Compound  System  Method  Remark  Result
gas-phase ligand exchange between ZnCl2 and SiH(CH3)3 to form ZnHCl and SiCl(CH3)3  -  PW6B95-D3(BJ)//ωB97X-D3(BJ)  not checked against measurements  ΔH of reaction at 298 K -2.3 kJ/mol
gas-phase reaction CH3CH2NH2 → C2H5 + NH2  -  optB88-vdW//PBE0-D3(BJ)  not checked against measurements  molar reaction enthalpy at 298 K 343.9 kJ/mol
gas-phase reaction of RhF6 with CH3C(O)OH to form Rh(CH3C(O)O)F5 by proton transfer and HF elimination  -  PBE0-D3(BJ)//ωB97X-D3(BJ)  the same calculation in ωB97M-V missed its lab check on transition metals' reaction enthalpies  ΔH of reaction at 298 K -80.0 kJ/mol
gas-phase abstraction Rh(MeCp)(chd) + Cl → Rh(cyclo[C(CH2)CHCHCHCH])(chd) + HCl  chd: 1,3-cyclohexadiene  PW6B95-D3(BJ)//ωB97X-D3(BJ)  the same calculation in ωB97M-V missed its lab check on transition metals' reaction enthalpies  ΔH of reaction at 298 K -55.7 kJ/mol
protonolysis reaction NiClF(g) + HF(g) → NiF2(g) + HCl(g)  -  CCSD(T)//ωB97X-D3(BJ)  the same calculation in ωB97M-V missed its lab check on transition metals' reaction enthalpies  ΔH of reaction at 298 K 45.9 kJ/mol
gas-phase abstraction Ru(η4-C4H6)(η6-C6H5Et) + O → Ru(cyclo[C(CHCH3)CHCHCHCHCH])(CH2CHCHCH2) + OH  PhEt: ethylbenzene  PBE0-D3(BJ)//ωB97X-D3(BJ)  the same calculation in ωB97M-V missed its lab check on transition metals' reaction enthalpies  ΔH of reaction at 298 K -64.9 kJ/mol
abstraction SiH(CH3)3(g) + Br(g) → SiH(CH2)(CH3)2(g) + HBr(g)  -  PBE0-D3(BJ)//ωB97X-D3(BJ)  -  ΔH of reaction at 298 K 53.5 kJ/mol
gas-phase oxidative addition WCp2 + HI → WHCp2I  -  r²SCAN-D4//ωB97X-D3(BJ)  the same calculation in ωB97M-V missed its lab check on transition metals' reaction enthalpies; strong spin-orbit coupling is left out  ΔH of reaction at 298 K -237.4 kJ/mol